Formula & Space group & Case & Method & Remark & Result \\
\hline
4H-SiC & - & Pd on the Si site (Pd(Si)), 4H polytype, hexagonal (h) Si site, charge -1, 3 unpaired electrons, no free-carrier scattering, 1e20 defects/cm³, averaged over directions & r2SCAN + T-matrix and Boltzmann transport & this method missed its lab check on dopants that give free carriers; leaves out scattering by the defect's spin or reorientation & lattice thermal conductivity at 300 K with defect scattering from the mass difference only 179 W/(m K) \\
β-Ga2O3 & - & Nb on the Ga site (Nb(Ga)), octahedral Ga site, charge +2, no free-carrier scattering, 1e20 defects/cm³, axes b < c < a & PBEsol (partly with r2SCAN force constants) + T-matrix and Boltzmann transport & the same calculation in r2SCAN missed its lab check on dopants that give free carriers; the defect's scattering is probably a little low & lattice thermal conductivity κ_lat in the [100] direction at 300 K 10.6 W/(m K); lattice contribution to the thermal conductivity along [010] at 300 K 16.8 W/(m K); lattice thermal conductivity perpendicular to the ab plane at 300 K 13.6 W/(m K) \\
zinc-blende GaAs & F-43m & C on Ga's site, charge +1, no free-carrier scattering, 1e20 defects/cm³ & PBEsol (partly with r2SCAN force constants) + T-matrix and Boltzmann transport & the same calculation in r2SCAN missed its lab check on dopants that give free carriers & lattice thermal conductivity at 300 K with defect scattering from the mass difference only 31.0 W/(m K) \\
zinc-blende GeSi & - & F in an interstitial position (F(i)), ordered model, charge -1, no free-carrier scattering, 1e20 defects/cm³ & HSE06 (partly with r2SCAN force constants) + T-matrix and Boltzmann transport & the same calculation in r2SCAN missed its lab check on dopants that give free carriers; the real, disordered material conducts heat much less well & lattice thermal conductivity κL at 300 K for a boundary mean free path of 20 nm 9.42 W/(m K); lattice thermal conductivity κL at 300 K for a boundary mean free path of 100 nm 22.8 W/(m K); lattice thermal conductivity κL at 300 K for a boundary mean free path of 1000 nm 49.4 W/(m K) \\
wurtzite BeO & P63mc & H on O's site, charge +1, no free-carrier scattering, averaged over directions & r2SCAN + T-matrix and Boltzmann transport & this method missed its lab check on dopants that give free carriers; the defect's scattering is probably a little low & lattice thermal conductivity κL (300 K, 1e17 defects/cm³) 353 W/(m K); κ_lat(300 K) at a defect concentration of 1×10¹⁸ cm⁻³ 350 W/(m K); κph (T = 300 K, n_def = 1 × 10¹⁹ cm⁻³) 319 W/(m K); κph (T = 300 K, N_def = 1 × 10²⁰ cm⁻³) 191 W/(m K); lattice thermal conductivity κL (300 K, 1e21 defects/cm³) 70.0 W/(m K) \\
hexagonal InN & - & O on the N site (O(N)), charge +1, no free-carrier scattering, 1e20 defects/cm³, averaged over directions & HSE06 (partly with r2SCAN force constants) + T-matrix and Boltzmann transport & the same calculation in r2SCAN missed its lab check on dopants that give free carriers & lattice thermal conductivity at 300 K with defect scattering from the mass difference only 132 W/(m K) \\
periclase (MgO) & - & As on the Mg site (As(Mg)), charge +1, no free-carrier scattering, 1e20 defects/cm³ & PBEsol (partly with r2SCAN force constants) + T-matrix and Boltzmann transport & the same calculation in r2SCAN missed its lab check on dopants that give free carriers; the defect's scattering is probably a little low & lattice thermal conductivity κL at 300 K for a boundary mean free path of 20 nm 17.0 W/(m K); lattice thermal conductivity κL at 300 K for a boundary mean free path of 100 nm 26.3 W/(m K); lattice thermal conductivity κL at 300 K for a boundary mean free path of 1000 nm 34.8 W/(m K) \\
ZnInGaO4 & R3m, rhombohedral & Ge on the Ga site (Ge(Ga)), ordered model, charge +1, no free-carrier scattering, 1e20 defects/cm³ & HSE06 (partly with r2SCAN force constants) + T-matrix and Boltzmann transport & the same calculation in r2SCAN missed its lab check on dopants that give free carriers; the defect's scattering is probably a little low; the real, disordered material conducts heat much less well & lattice thermal conductivity perpendicular to the c axis at 300 K 27.7 W/(m K); κph(300 K) along c 19.3 W/(m K) \\
zinc-blende InAs & - & Sn on the As site (Sn(As)), charge -1, no free-carrier scattering & HSE06 (partly with r2SCAN force constants) + T-matrix and Boltzmann transport & the same calculation in r2SCAN missed its lab check on dopants that give free carriers; the defect's scattering is probably a little low & lattice thermal conductivity κL (300 K, 1e17 defects/cm³) 27.2 W/(m K); κ_lat(300 K) at a defect concentration of 1×10¹⁸ cm⁻³ 27.0 W/(m K); κph (T = 300 K, n_def = 1 × 10¹⁹ cm⁻³) 25.5 W/(m K); κph (T = 300 K, N_def = 1 × 10²⁰ cm⁻³) 19.3 W/(m K); lattice thermal conductivity κL (300 K, 1e21 defects/cm³) 10.7 W/(m K) \\
α-GaN & - & Pb on the Ga site (Pb(Ga)), charge +1, no free-carrier scattering, 1e20 defects/cm³ & r2SCAN + T-matrix and Boltzmann transport & this method missed its lab check on dopants that give free carriers; the defect's scattering is probably a little low & lattice thermal conductivity perpendicular to the c axis at 300 K 98.1 W/(m K); κph(300 K) along c 97.7 W/(m K) \\
α-Al2O3 & R-3c & Ag on Al's site, charge -2, Ag relaxed off the site, no free-carrier scattering, 1e20 defects/cm³, averaged over directions & PBEsol (partly with r2SCAN force constants) + T-matrix and Boltzmann transport & the same calculation in r2SCAN missed its lab check on dopants that give free carriers; may not be converged in the phonon mesh & lattice thermal conductivity at 300 K with defect scattering from the mass difference only 28.7 W/(m K) \\
wurtzite AlN & P6_3mc, hexagonal & B on the Al site (B(Al)), neutral, 1e20 defects/cm³ & PBEsol (partly with r2SCAN force constants) + T-matrix and Boltzmann transport & the same calculation in r2SCAN missed its lab check & lattice thermal conductivity perpendicular to the c axis at 300 K 240 W/(m K); κph(300 K) along c 220 W/(m K) \\
C & Fd-3m & Ce on C's site, neutral & r2SCAN + T-matrix and Boltzmann transport & this method missed its lab check; rough, as it's largely extrapolated to long waves & lattice thermal conductivity κL (300 K, 1e21 defects/cm³) 73.4 W/(m K) \\
β-Si3N4 & - & Ge on the Si site (Ge(Si)), neutral, 1e20 defects/cm³ & HSE06 (partly with r2SCAN force constants) + T-matrix and Boltzmann transport & the same calculation in r2SCAN missed its lab check; this method makes the pure crystal's conductivity far too high & lattice thermal conductivity perpendicular to the c axis at 300 K 83.8 W/(m K); κph(300 K) along c 155 W/(m K) \\
zinc-blende GaP & F-43m, cubic & F in an interstitial position (F(i)), charge -1, no free-carrier scattering & PBEsol (partly with r2SCAN force constants) + T-matrix and Boltzmann transport & the same calculation in r2SCAN missed its lab check on dopants that give free carriers; the defect's scattering is probably a little low & lattice thermal conductivity κL (300 K, 1e17 defects/cm³) 96.7 W/(m K); κ_lat(300 K) at a defect concentration of 1×10¹⁸ cm⁻³ 94.5 W/(m K); κph (T = 300 K, n_def = 1 × 10¹⁹ cm⁻³) 80.3 W/(m K); κph (T = 300 K, N_def = 1 × 10²⁰ cm⁻³) 47.4 W/(m K); lattice thermal conductivity κL (300 K, 1e21 defects/cm³) 20.7 W/(m K) \\
rutile SnO2 & P42/mnm & Sb on Sn's site, charge +1, no free-carrier scattering, 1e20 defects/cm³, averaged over directions & HSE06 (partly with r2SCAN force constants) + T-matrix and Boltzmann transport & the same calculation in r2SCAN missed its lab check on dopants that give free carriers & lattice thermal conductivity at 300 K with defect scattering from the mass difference only 47.7 W/(m K) \\